We ran SevenNet-0 (machine-learned potential) on Cl substituting for O (next to 1 Ca and 2 Sn) in monoclinic SnCaK2O4 [P2/m] (1 in 16) and found that its substitution energy is 1.42 eV.
We ran r²SCAN on monoclinic AuBa4PSeS [Pm] and found that its volume is 35.8 Å³ per atom.
When P substituting for S in orthorhombic Cd3STe2 [Imm2] (1 in 5) is calculated with r²SCAN, the substitution energy is 2.19 eV.
When rhombohedral Ga3InAl2PAs5 [R3] is calculated with LDA, the mean electron mass is 0.05 electron masses.
We ran r²SCAN+SOC on trigonal Bi2Zn2Ca [P-3m1] and found that its density of states within about 0.2 eV of the Fermi level is 0.080 states/eV per atom.
When tetragonal AlGaPt2Sr(100) [I-4m2] (6.3 Å film) is calculated with PBEsol, the density of states within about 0.2 eV of the Fermi level is 0.464 states/eV per atom.
When orthorhombic AlTa5Si2 [Fmmm] is calculated with rMS-RPBEl, the density of states within about 0.4 eV of the Fermi level is 0.285 states/eV per atom.
When P substituting for O in tetragonal La2O [P4/mmm] (1 in 8) is calculated with BEEF-vdW (remark: doubtful: it includes the strain energy of another functional's geometry), the substitution energy is 3.38 eV.
When the (100) surface of BaAl2Te4 [P4/nbm] (8.4 Å film) is calculated with GW (G0W0@PBEsol), the computed smallest direct gap is 3.789 eV.
We ran PBEsol on tetragonal Al5Rh4Ti(110) [P4/mmm] (4.2 Å film) and found that its work function is 4.67 eV.
We ran BLYP on Zn substituting for In (site 2 of 3) in orthorhombic In5Pt [Fmmm] (1 in 20) (remark: doubtful: it includes the strain energy of another functional's geometry) and found that its substitution energy is 0.01 eV.
We ran PBEsol on orthorhombic PdLaMg2 [Cmcm] and found that its density of states within about 0.4 eV of the Fermi level is 0.579 states/eV per atom.
When MgZnSe2 [Pm] is calculated with PBEsol, the hole mass (harmonic mean over directions) is 0.366 m_e.
We ran PBEsol on Pd substituting for Ni (next to 12 Ni) in trigonal Al2Cu3Ni3 [P3m1] (16.7% Pd) and found that its density of states within about 0.4 eV of the Fermi level is 0.804 states/eV per atom, its spin polarisation near the Fermi level is -26.18 %, its net spin moment of the cell is 1.819 μB and its largest spin moment on one atom is 0.598 μB.
When Bi substituting for Si in tetragonal Ir3Si [I4/mcm] (25% Bi) is calculated with HSE06 (remark: doubtful: the average over energy may be far from the value at the Fermi level itself, and can even change the other way), the density of states within about 0.4 eV of the Fermi level is 0.371 states/eV per atom.
We ran r²SCAN on In substituting for Ga in Ti3MoGa2 [P4/mmm] (1 in 8) and found that its lattice constant a is 3.230 Å, its lattice constant c is 9.215 Å, its mean distance from the doped site to its 14 nearest neighbours is 2.991 Å and its change in volume per atom is 1.831 %.
We ran r²SCAN on Ba2VSe3S [P21] and found that its energy of formation is -1.79 eV per atom.
When tetragonal RhCs4O4 [I4/m] is calculated with r²SCAN (remark: not the ground state), the energy of formation is -1.27 eV per atom.
When CsLiTiF6 [P312] is calculated with HSE06, the computed smallest direct gap is 7.062 eV.
When orthorhombic Zn2Pd3AgMg2 [Fmmm] is calculated with SG4, the volume is 14.9 Å³ per atom.
When the (001) surface of Nb2W8Mo [C2/m] (13.7 Å film) is calculated with r²SCAN+SOC, the work function is 3.89 eV.
We ran SCAN+rVV10 on monoclinic Zn2HgSSe2(010) [Cm] (6.0 Å film) and found that its ionization potential is 5.90 eV.
We ran PET-MAD-S 1.6 (machine-learned potential) on tetragonal AgTeCl2F4 [I4/mmm] and found that its volume is 23.1 Å³ per atom.
When tetragonal Zn2Hg2CdSe5 [I-4m2] is calculated with PET-OMat-S (machine-learned potential), the volume is 27.6 Å³ per atom.
When a neutral Pd-on-Te antisite in a sheet of Pd2PtTe3Se3 (36-atom cell) is calculated with HSE06 (remark: doubtful), the computed widest gap near the Fermi level is 0.928 eV and the computed gap between filled and empty levels is 0.928 eV.
When monoclinic RhPdLa2 [Pm] is calculated with MACE-MPA-0 (machine-learned potential), the elastic Debye temperature is 169.6 K.
We ran N12-SX on a neutral Se-on-S antisite (site 3 of 9) in a sheet of Sn4HfS9Se (30-atom cell) and found that its ionization potential is 6.72 eV.
We ran PBEsol+DMFT on rhombohedral Co2Mn3Te6 [R-3] and found that its largest lasting moment of a d shell in the paramagnet is 3.294 μB and its largest instantaneous moment of a d shell is 3.488 μB.
We ran optB86b-vdW on Cd substituting for Al in cubic AlOsMoLi [F-43m] (1 in 8) and found that its density of states within about 0.4 eV of the Fermi level is 0.331 states/eV per atom.
We ran HSE06 on monoclinic Al3Ga3As5Sb [Pm] and found that its computed widest gap near the Fermi level is 1.096 eV and its computed gap between filled and empty levels is 1.096 eV.
We ran HSE06 on Hf substituting for La (site 1 of 2) in hexagonal LaAlGe (lanthanum aluminum germanide) [P63/mmc] (1 in 12) and found that its density of states within about 0.4 eV of the Fermi level is 0.311 states/eV per atom.
When a neutral Y vacancy defect (site 2 of 2) in rhombohedral GaSc2Y2N5 [R3m] (30-atom cell) is calculated with PBEsol, the computed widest gap near the Fermi level is 1.151 eV and the computed gap between filled and empty levels is 0.000 eV.